Simulation summary

α-cristobalite SiO2(101) (Si-H coverage 4.9 nm⁻²), reaction Si-H* + RuCp2 → Si-Ru(C5H5)* + CpH (RuCp2 = bis(cyclopentadienyl)ruthenium), 1.63 nm² supercell by HSE06-D3(BJ)//r2SCAN+rVV10 (remark: not checked against measurements) -> energy change of reaction from isolated reactants to adsorbed products 1.74 eV, ΔEr for non-interacting reactants going to non-interacting products 2.40 eV, gaseous product desorption energy 0.66 eV
H-terminated 4H-SiC(0001) (one H per surface Si atom), methoxo(methyl)bis(methylcyclopentadienyl)hafnium adsorbed, 0.98 nm² supercell by rev-vdW-DF2//r2SCAN+rVV10 (remark: not checked against measurements; on the hexagonally stacked one of this polytype's two terraces) -> E_ads of the molecule (negative = bound) -0.59 eV